First-principles data

| formula | space group | case | functional | result |
|---|---|---|---|---|
| orthorhombic dicalcium stannide | - | Yb-for-Ca substitution, 4c site at fractional coordinates (0.16, 0.25, 0.57), growth optimized for forming this defect | r²SCAN with HSE06 band edges | formation energy at the VBM for charge state +1 -0.32 eV; formation energy at the VBM for charge state 0 0.05 eV |
| Mg₂ZnSeS₂ | Cmc2₁ | Ni-for-Mg substitution, at the allowed chemical potentials that minimize its formation energy | r²SCAN with HSE06 band edges | formation energy at the VBM for charge state +2 0.74 eV; formation energy at the VBM for charge state +1 -0.08 eV; formation energy at the VBM for charge state 0 0.57 eV; formation energy at the VBM for charge state -1 3.29 eV; formation energy at the VBM for charge state -2 7.64 eV |